Crystal & Case & Method & Remark & Result \\
\hline
a-SiO₂ slab with a surface OH concentration of 4.1 per nm² & reaction O-H* + Zr(NMe2)4 → O-Zr(NMe2)3* + HNMe2 (first ligand exchange), simulation cell of area 1.45 nm² & rev-vdW-DF2//r2SCAN+rVV10 & not checked against measurements; one patch of a glass that a learned potential made & reactant adsorption energy (negative if bound) -0.99 eV; ΔE from infinitely separated reactants to infinitely separated products for the best of the sites tested -1.82 eV \\
H-covered Si(110) with one adatom bound to each topmost Si & etch step (*Si)(*SiH)2Si• + CF3I(g) → (*Si)(*SiH)2SiI + CF3(g) (the dangling bond taking I from CF3I), in-plane cell area of 1.25 nm² & RPBE//r2SCAN+rVV10 & not checked against measurements & reactant adsorption energy (negative if bound) 0.13 eV; overall reaction energy (isolated reactants to isolated products) -0.23 eV; reaction energy from separated reactants to adsorbed products -0.17 eV; desorption energy of the gas-phase product -0.07 eV \\
Ge(100)-(2×1) with one SH and one H per dimer, all SH on the same side of the dimer row & reaction S-H* + InMe3 → S-InMe2* + CH4 (first ligand exchange), surface supercell of 1.28 nm² & ωB97M-V//r2SCAN+rVV10 with a CCSD(T) cluster correction & not checked against measurements & adsorption energy before reaction (negative if bound) -0.76 eV; reaction energy ΔE, separated reactants → separated products -2.11 eV; reaction energy from separated reactants to adsorbed products, before desorption -2.29 eV; product desorption energy 0.19 eV \\
β-Si₃N₄(0001) terminated with 6.0 NH₂ and 6.0 NH groups per nm² & reaction N-H* + Nb(OEt)5 → N-Nb(OEt)4* + EtOH (first ligand exchange), simulation cell of area 1.50 nm² & rev-vdW-DF2//r2SCAN+rVV10 & not checked against measurements & reactant adsorption energy (negative if bound) -1.13 eV; overall reaction energy ΔE (isolated reactants → isolated products) -0.01 eV; ΔE from infinitely separated reactants to infinitely separated products for the best of the sites tested -0.10 eV; reaction energy from isolated reactants to adsorbed products (before desorption) -0.47 eV; gaseous product desorption energy 0.47 eV \\